Calculated properties

| formula | system | theory | result |
|---|---|---|---|
| B1 MgO | point defect Pt_Mg, charge -1, spin 1/2, about D4h symmetry | r2SCAN on HSE06 geometries | spin population summed over all Mg atoms 0.00 electrons; spin population summed over all O atoms 0.27 electrons; spin population summed over all Pt atoms 0.73 electrons |
| beta-Si3N4 | Mg_Si–P_Si, spin-1/2 center with charge 0 and roughly C1 symmetry | PBEsol on HSE06 geometries | spin population summed over all Mg atoms 0.00 electrons; spin population summed over all N atoms 0.99 electrons; spin population summed over all P atoms 0.00 electrons; spin population summed over all Si atoms 0.01 electrons |